r2SCAN gives LaOsSi3 (space group I4mm) (-3% biaxial strain in the (001) plane, other dimensions held) a N(E) within ~0.2 eV of E_F of 0.346 states/eV per atom, a strain energy of 30.37 meV/atom and an average in-plane normal stress (+ tensile, − compressive) of -9.498 GPa.
r2SCAN gives Ti2MoVN4 (space group P3m1) a N(E) within ~0.2 eV of E_F of 0.438 states/eV per atom, a spin polarisation of the electronic states near the Fermi level of -13.03 % and a maximum spin magnetic moment on a single atom of 0.757 μ_B.